{"compound": "monoclinic hafnia", "space_group": "P21/c, no. 14", "system": "ruthenium interstitial defect, charge +1, spin 1/2, about Ci symmetry, nucleus: Ru with 4 O at 2.06 to 2.07 Å and 2 Hf at 2.52 Å, part of the defect and with the most spin", "method": "DFT-HSE06", "remark": "transition-metal guests' couplings missed their lab check; the orbital term is left out, and may be large", "A_iso(¹⁰¹Ru) [MHz]": -143, "dipolar hyperfine coupling T of ruthenium-101 (A∥ = a_iso + 2T) [MHz]": -24.6}
{"compound": "TiN(100) (clean surface)", "system": "reaction Mo(PhEt)2 → C16H19Mo* + H* (by C-H scission, on the surface's metal atoms; Mo(PhEt)2 = bis(ethylbenzene)molybdenum) at a full inhibitor layer of acetylacetone (enol) (bound by Hacac → C5H7O2* + ½ H2; 3.4 per nm²), less one molecule per cell,, 1.78 nm² cell, gas at 10 Pa", "method": "transition-state theory on optB88-vdW//r2SCAN+rVV10", "remark": "not checked against measurements; its electronic state is in doubt; with estimated vibrations", "Arrhenius activation energy of the reaction from the adsorbed state at 250 °C [eV]": 1.94, "log10 of the rate constant from the adsorbed state in s⁻¹ at 250 °C": -5.9, "lg of the reactive collision probability at the surface at 250 °C": -16.3}
{"compound": "single Rh atom on freestanding pristine monolayer 1H-MoSe2", "method": "HSE06+rVV10 on r2SCAN+rVV10 geometries", "remark": "not checked against measurements", "barrier to cross the sheet from its landing position [eV]": 1.80}
{"compound": "RuAl(110) slab with one F atom substituted at the Ru site 4.2 Å below its Al/Ru-terminated surface", "system": "optimized geometry has F off its nominal site", "method": "RPBE on rescaled rev-vdW-DF2 geometries", "remark": "the same calculation in rev-vdW-DF2 missed its lab check on pure metals", "incorporation energy of F in place of Ru (F supplied by gaseous HF minus ½ H2, displaced atom going to crystalline Ru) [eV]": 2.76}
{"compound": "AlN(0001) with a mixed 3:1 OH:H2O termination covering all outermost Al atoms", "system": "etch step *Al + *OH + HBr(g) → *Al-Br + H2O(g) (HBr turning OH into H2O), 1.00 nm² cell", "method": "r2SCAN+rVV10", "remark": "one edge is a state of the slab's back; the polar slab has an unscreened field; the surface is metastable, as it has a lower form", "calculated pre-reaction bandgap of the thin slab with surface states [eV]": 3.47}
{"compound": "Si atom adsorbed on the Rh(111) surface", "method": "optB88-vdW//rev-vdW-DF2", "remark": "the same calculation in rev-vdW-DF2 missed its lab check", "formation energy (reference species: SiH4(g), H2(g)) [eV]": -1.37}
{"compound": "low-density amorphous structure of InGaZnO4 at 4.75 grams per cubic centimetre", "system": "O atom (bonded to 1 In and 2 Ga; 2.45 Å from the defect) at an O vacancy (charge +2; the missing O was bonded to 3 In; nearest metals In at 2.2 Å, In at 2.3 Å, In at 2.6 Å, Ga at 3.3 Å and Zn at 3.7 Å)", "method": "LAK on r2SCAN geometries", "remark": "such values missed their lab check; a learned potential made the glass; includes a lasting rearrangement of the glass", "¹⁷O quadrupolar coupling constant C_Q [MHz]": 2.67}
{"compound": "gas-phase reaction Al(iBu)Cl2 → AlHCl2 + Me2C=CH2", "method": "ωB97M-V//PBE0-D3(BJ)", "remark": "not checked against measurements", "reaction enthalpy at 298 K [kJ mol⁻¹]": 114.5, "ΔrG (298 K, 1 bar) [kJ mol⁻¹]": 68, "ΔrG (500 K, 1 bar) [kJ mol⁻¹]": 34, "ΔrG (700 K, 1 bar) [kJ mol⁻¹]": 0.0}
{"compound": "SiFI3(a) → SiFI2(a) + I(a) on the Si-terminated (112) face of the tetragonal polymorph of MoSi2", "method": "harmonic transition-state theory on optB88-vdW//rev-vdW-DF2", "remark": "the same calculation in rev-vdW-DF2 missed its lab check on barriers; an adsorbate has partly split", "base-10 logarithm of the forward reaction rate constant in s⁻¹ at 200 °C": 11.8, "base-10 logarithm of the forward reaction rate constant in s⁻¹ at 300 °C": 11.9, "base-10 logarithm of the forward reaction rate constant in s⁻¹ at 400 °C": 11.9}
{"compound": "pristine NiAl (110) facet", "system": "surface Ni atom (bonded to 6 Al and 4 Ni, and to Cl of the adsorbate; 0.2 Å below the adsorbate-free surface's top heavy atom; one of 2 alike) beside reacted Si2Cl6 (split into Cl5Si2 (on Ni) and Cl (on Al and Ni)), coverage 1.08 per nm²", "method": "PBEsol ΔSCF on r2SCAN+rVV10 geometries", "remark": "its lab check passed, but had no case like this; other products may be lower", "Fermi-referenced Ni 2p3/2 XPS binding energy calibrated to a single measured peak [eV]": 852.48, "binding energy offset of the nickel 2p3/2 photoemission peak from the substrate's own peak [eV]": -0.39}
{"compound": "the reaction H2* → 2 H* on Si-terminated C49-TiSi2(021) (axes a < c < b)", "method": "r2SCAN+rVV10//rev-vdW-DF2", "remark": "not checked against measurements", "ΔE of reaction with adsorbates at infinite separation [eV]": -0.99}
{"compound": "L12 Pt3Sn", "space_group": "Pm-3m", "system": "r2SCAN structure", "method": "DFT-PBEsol", "remark": "the lattice has imaginary phonons at 295 K in one or more functionals", "ballistic conductance per unit area across the (001) plane [×10¹⁵ S/m²]": 0.211, "ballistic conductance per unit area across the (110) plane [×10¹⁵ S/m²]": 0.242, "ballistic conductance per unit area across the (111) plane [×10¹⁵ S/m²]": 0.246}
{"compound": "hydroxylated α-Al2O3(0001), with 15.3 bridging OH per nm²", "system": "band of the Mo-O stretch of O bonded to Mo (one mode per cell) at the reacting site after the step O-H* + MoOCl4 → O-MoOCl3* + HCl, 1.4 nm² cell", "method": "r2SCAN+rVV10", "remark": "not checked against measurements; the product may have lower forms", "integrated IR absorption intensity per cell, polarised along the surface normal [km/mol]": 5.0}
{"compound": "dissociative ionization of gas-phase HCO by electron impact to give CH⁺ + O + 2e⁻", "method": "B2GP-PLYP-D3(BJ)//ωB97X-D3(BJ)", "remark": "not checked against measurements", "thermodynamic threshold energy at 0 K [eV]": 19.03}
{"compound": "ZrO2 (zirconium dioxide)", "space_group": "Pca21, no. 29", "system": "nitrogen-for-oxygen substitution, on the 4a site with 3 Zr + 1 O neighbours at a mean 2.23 Å, in the growth that favours it most, with chemical potentials relative to the elements of -1.03 eV for N and -4.11 eV for O", "method": "r2SCAN with HSE06 band edges", "remark": "not checked against measurements", "formation energy in the +4 charge state with the Fermi level at the valence band maximum [eV]": -3.77, "formation energy in the +3 charge state with the Fermi level at the valence band maximum [eV]": -2.76, "formation energy in the +2 charge state with the Fermi level at the valence band maximum [eV]": -1.24, "formation energy in the +1 charge state with the Fermi level at the valence band maximum [eV]": 0.54, "formation energy in the 0 charge state with the Fermi level at the valence band maximum [eV]": 2.21, "formation energy in the -1 charge state with the Fermi level at the valence band maximum [eV]": 4.41}
{"compound": "breakdown of RuO(C6H6) already adsorbed on ruthenium (10-11) into RuO* and C6H6*", "method": "rev-vdW-DF2", "remark": "this method missed its lab check; close to its periodic image, so may depend on the cell's size", "ETS − EIS, with the adsorbed reactant as initial state [eV]": 0.10}
{"compound": "GaN, layered hexagonal, buckling suppressed by constraint, B dopant on 4.17% of cation sites", "system": "clamped to the wurtzite phase's (0001) plane at +1% biaxial strain, one quasi-random Ga46B2N48 cell", "method": "r2SCAN+rVV10", "remark": "not checked against measurements", "total energy relative to the wurtzite-structure film [meV per formula unit]": 496.5}
{"compound": "amorphous In-Ga-Zn oxide (In:Ga:Zn = 1:3:2)", "system": "Zn atom (neighbours O at 1.96, 1.97 and 1.98 Å; H at 1.69 Å; nearest metal Ga at 3.27 Å; 1.69 Å from the defect) at interstitial H (charge -1; as H on metal; nearest metals Zn at 1.7 Å, Zn at 2.1 Å, Ga at 2.5 Å, In at 3.2 Å and Zn at 3.4 Å)", "method": "DFT-r2SCAN", "remark": "such values missed their lab check; a learned potential made the glass; usually not the lowest form at this charge", "⁶⁷Zn C_Q [MHz]": 6.1, "quadrupolar asymmetry parameter ηQ": 0.73}
{"compound": "polar dissociation of an isolated GeH3I molecule to GeH2I⁺ and H⁻ by electron impact", "method": "ωB97M-V//ωB97X-D3(BJ)", "remark": "not checked against measurements", "thermodynamic threshold energy at 0 K [eV]": 10.33}
{"compound": "SiH2OC(CH3)(CHC(CH3)(O))* → SiH2* + acac* on Mo(321)", "system": "acac: acetylacetonate", "method": "r2SCAN+rVV10//rev-vdW-DF2", "remark": "the same calculation in rev-vdW-DF2 missed its lab check", "ETS − EIS, with the adsorbed reactant as initial state [eV]": 0.71}
{"compound": "amorphous Si3N4 surface with 4.3 NH2 nm⁻² and 4.3 NH nm⁻²", "system": "reaction C2F3O2* + H2O → CF3COOH + OH* at a full inhibitor layer of CF3COOH (bound by CF3COOH + NH2* → C2O2F3* + NH3; 3.4 per nm²), 1.16 nm² cell", "method": "r2SCAN+rVV10", "remark": "one patch of a glass that a learned potential made; the slab has a lower form", "net Bader charge of the reacting Si atom at the TS [e]": 3.21, "net Bader charge of the reacting H atom at the TS [e]": 0.65}
{"compound": "LuSi (lutetium monosilicide)", "space_group": "Cmcm, no. 63", "system": "lutetium monovacancy", "method": "PBEsol + transition-state theory with r2SCAN vibrations", "remark": "the same calculation in r2SCAN missed its lab check on diffusion in compounds", "log10 of the defect diffusion coefficient along the c axis in cm²/s at 300 °C": -21.5}
{"compound": "monoclinic gallium(III) oxide", "system": "defect pair of a gallium monovacancy and an oxygen monovacancy, charge 0, spin 1/2, on the Ga site with 4 O at a mean 1.84 Å and the O site with 3 Ga at a mean 1.91 Å, about Cs symmetry, nucleus: Ga with 6 O at 1.91 to 2.14 Å, 1.98 Å from the atom with the most spin, mean of 2 alike", "method": "PBEsol on HSE06 geometries", "remark": "the isotropic part lacks core polarization", "Fermi contact term for ⁶⁹Ga [MHz]": -90.7, "⁶⁹Ga anisotropic hyperfine parameter b (A∥ = a + 2b) [MHz]": -0.53}
{"compound": "bare Cu(111) surface", "system": "ordered monolayer of the carboxylic acid C12H24O2 (R-COOH → RCOO* + ½ H2, R = undecyl), 3.64 molecules per nm², 1 per cell", "method": "optB88-vdW on rev-vdW-DF2 geometries", "remark": "not checked against measurements; noisy by about 0.05 eV", "work function of the bare surface [eV]": 5.08}
{"compound": "CH3CHCH on the Sc/Si-terminated ScSi(010) surface (c < a < b setting)", "method": "RPBE//rev-vdW-DF2", "remark": "the same calculation in rev-vdW-DF2 missed its lab check; the program warned about an electronic state", "formation energy (reference species: CH4(g), H2(g)) [eV]": 3.14}
{"compound": "fcc-Ag0.75Pd0.25 random alloy", "method": "DFT-r2SCAN", "average Bader atomic charge of Pd [e]": -0.18, "average Bader atomic charge of Ag [e]": 0.06}
{"compound": "half-Heusler HfRuSb", "system": "r2SCAN structure", "method": "r2SCAN + spin-orbit coupling", "product of bulk resistivity and electron mean free path, ρ₀λ, for constant mean free path [×10⁻¹⁶ Ω m²]": 10.7}
{"compound": "aqueous-phase conversion of [Co(H2PO4)(H2O)5]⁺ to [Co(HPO4)(H2O)5] with release of H⁺", "system": "ligand, in any protonation state: phosphate", "method": "PBE0-D3(BJ)/SMD//B3LYP-D4 with no outer waters and a literature proton hydration energy", "remark": "the same calculation in ωB97M-V/SMD missed its lab check; the method's mean absolute error on like measurements is 4.1 log units; a structure keeps a stray imaginary mode", "dissociation constant (pKa, 25 °C)": 5.4}
{"compound": "wurtzite AlN with O on 6.25% of the anion sites and compensating vacancies on 2.08% of the cation sites", "system": "(0001) film at -1% biaxial strain, Al47N45O3 cell, single domain", "method": "r2SCAN+rVV10", "remark": "not checked against measurements", "elastic constant C11 [GPa]": 409, "elastic constant C12 [GPa]": 150, "elastic constant C13 [GPa]": 106, "elastic constant C33 [GPa]": 394, "elastic constant C44 [GPa]": 114}
{"compound": "a-InGaZnO (In:Ga:Zn = 2:2:1)", "system": "O atom (neighbours Ga at 1.85 Å (which has 4 O), Ga at 1.87 Å (4 O), In at 2.05 Å (5 O)), defect-free, quenched sample 8", "method": "DFT-r2SCAN", "remark": "not checked against measurements; a learned potential made the glass", "O 1s binding energy shift in the initial-state approximation, relative to the O mean in the pristine film [eV]": 0.32}
{"compound": "ClF3 adsorbed on amorphous SiO2 functionalized with Si-CH3 groups at 4.1 per nm²", "system": "coverage 0.69 per nm², intact", "method": "RPBE-D3//r2SCAN+rVV10", "remark": "not checked against measurements; one small patch, and a learned potential made the glass; at best metastable, as a reacted form is lower in r2SCAN+rVV10", "Ead (negative values indicate attraction to the surface) [eV]": -0.41}
{"compound": "gas-phase dissociative electron attachment e⁻ + MoMeCl → MoMe + Cl⁻", "method": "B2GP-PLYP-D3(BJ)//ωB97X-D3(BJ)", "remark": "not checked against measurements", "thermodynamic threshold energy at 0 K [eV]": 0.55}